Q: What does optB88-vdW//rev-vdW-DF2 give for the reaction dmap* → CH3N(CH3)CH2C(CH3)O* + H* on Ni/Si-terminated NiSi(111) precovered with 10.4 O per nm² (1.16 nm² cell, dmap: 1-dimethylamino-2-propoxide) (remark: the same calculation in rev-vdW-DF2 missed its lab check on clean surfaces' barriers; the surface itself rearranges; the layer rearranges into a lower form than its reference; the layer has a lower arrangement that the search missed; counts from the reactant's rearranged layer; the search may have missed a lower arrangement of the layer; may include a further rebuilding of the surface)?
A: The reaction barrier measured from the adsorbed reactant is 1.89 eV.

Task: estimate the r2SCAN+rVV10 result for the band of the bend of GeH bonded to three Ge (2 modes per cell) beside the reacting site before the step PH3(g) → PH2* + H* (at two bonded surface atoms (bare Ge and bare Ge)) on Ge(110) covered with hydrogen except at the reacting site (cell covering 1.4 square nanometres).
Answer: ω_harm (lowest mode of the band) 566 1/cm and harmonic vibrational frequency of the band's highest mode 580 1/cm

Q: What does HSE06 + transition-state theory with a kT/h prefactor give for a germanium dangling bond with two Si back-bonds and one Ge back-bond near the SiO2/Si0.25Ge0.75(001) interface, Si0.25Ge0.75 relaxed (0.9 Å into the Si0.25Ge0.75 from interface 1, total charge 0, reaction: Ge-H + H2O → Ge-OH + H2) (remark: one path at one site in one model; the products have a lower arrangement; not checked against measurements)?
A: The log10(k_rev/s⁻¹) with zero-point energy correction at 125 °C is 0.7 and the log10(k_rev/s⁻¹) with zero-point energy correction at 400 °C is 5.9.

Task: estimate the r2SCAN+rVV10 result for a surface O atom (bonded to 2 La, and to C of the adsorbate; 1.2 Å above the adsorbate-free surface's top heavy atom) beside reacted hexafluorobutadiene (split into 3 × F (on La) and C4F3 (on La and O)) on bare h-La2O3(0001) (adsorbed at a surface density of 0.83 × 10¹⁴ per cm²) (remark: other products may be lower).
Answer: shortest O–La bond 2.56 angstrom, longest O–La bond length 2.71 angstrom and O(surface)-C(adsorbate) bond distance 1.26 angstrom